Crystal  Space group  System  Method  Remark  Surface energy [J/m²]
Ir$_5$Fe(010)  Cm  6.8 Å thin film  LDA  doubtful: it includes the strain energy of another functional's geometry  3.93
Ga$_3$B$_2$NP$_4$(11$\bar{2}$0)  R3m  5.2 Å thin film  optPBE-vdW  doubtful: it includes the strain energy of another functional's geometry  0.93